First-principles data

In the lab, bulk SiC (2H, P63mc) shows a band gap of 3.3 eV.
Task: estimate the r²SCAN result for a 2H-SiC(112̄0) slab (P6₃mc, hexagonal) (H-terminated 9.2 Å slab).
Answer: calculated band-gap energy 3.2 eV

Q: What does PBE+D4 give for a monoclinic CsRbGa₂S₄(1 0 0) slab (C2, monoclinic) (7.1 Å thick)?
A: The ionization energy is 4.5 eV.

Q: What does GGA-PBEsol give for SiGe5 (I-4m2)?
A: The lattice constant a is 3.996 Å and the lattice parameter c is 16.86 Å.

Q: What does PET-MAD-S 1.6 (machine-learned potential) give for trigonal ordered Sr₀.₂₅Ca₀.₇₅Mg₂ (P3m1, trigonal)?
A: The S-wave velocity of the polycrystalline material is 3.123 km s⁻¹ and the θ_D from the mean sound velocity is 333.1 K.

Task: estimate the PET-OMAD-S (machine-learned potential) result for P_As in CuPt-ordered GaAs₀.₅Sb₀.₅ (on 1 of 7 sublattice sites).
Answer: substitution energy 0.0 eV

Q: What does GGA-PBEsol give for Mn9Cu3CN2 (P-3m1)?
A: The E_f is -0.1 eV per atom.

Q: What does GGA-PBEsol give for V_Ge[0] (site 1 of 4) in rhombohedral ordered Si₀.₅Ge₀.₅ (R3m, rhombohedral) (32-atom host supercell, Ge-rich regime) (remark: doubtful)?
A: The energy of formation is 3.0 eV.

Task: estimate the r²SCAN result for Cu_Au (next to 6 Ga and 3 Zn) in trigonal AuZnGa (P31m, trigonal) (on 1 of 9 sublattice sites).
Answer: N(E) within ~0.4 eV of E_F 0.268 states/eV per atom

Q: What does DFT-LDA give for a face-centered cubic Ru(0 0 1) slab (21.0 Å thick)?
A: The N(E) within ~0.2 eV of E_F is 1.288 states/eV per atom.

Q: What does GGA-PBEsol give for a neutral Si-on-Ge antisite (site 1 of 3) in SiGe3N4O2 (P1) (30-atom cell)?
A: The average displacement of first-nearest-neighbor atoms away from the defect site is -0.104 Å and the largest displacement of a host atom is 0.188 Å.

Experiment gives undoped TiO2 (phase not stated) a band gap of 3.05 eV (above 800 K).
Task: estimate the PBE0+D3(BJ) result for a vanadium-for-titanium substitution in orthorhombic TiO₂ (Imma, orthorhombic) (doped at 1 in 10, biaxially strained by +3% in the (100) plane) (remark: doubtful).
Answer: calculated largest eigenvalue gap in the neighborhood of the Fermi level 3.366 eV

Q: What does MACE-MPA-0 (machine-learned potential) give for V_O[0] (site 2 of 4) in monoclinic Y₂TaNbO₈ (P2, monoclinic) (24-atom cell, μ_i = μ_i(pure element))?
A: The energy of formation is 5.7 eV.